Simulation summary

Cs2SbH [Pnma] by r2SCAN+rVV10 → CBM effective mass 0.36 m₀